DFT-PBEsol run on Sb substituted for Si at the (211) twin boundary of C11b-type WSi2, 1 solute atom per 0.85 nm² (remark: not checked against measurements) finished: energy change on moving the solute from a substitutional site in bulk WSi2 to the most stable segregation site = -1.24 eV
DFT-r2SCAN run on Mn substituting for W at the coincidence interface of tetragonal WSi2(110) with Ti-terminated TiN(111), substituting at the W site of greatest compression, areal density one solute per 0.71 nm², 4:9 cell matching, rotation angle 0.2°, TiN in-plane strains of 1.2% and 0.4% (remark: not checked against measurements; an idealized interface, with no sites tried inside the TiN) finished: segregation energy E_seg (zero: solute substituting in bulk WSi2, negative: bound) = -0.07 eV